Simulation summary

HSE run on ordered Cd0.4Hg0.2Zn0.4Se [R3m, No. 160] finished: lattice constant a = 4.215 angstrom, c = 52.05 angstrom, crystallographic density Dx = 5.916 g/cm^3, mean nearest-neighbor separation = 2.558 angstrom, minimum nearest-neighbour distance = 2.461 angstrom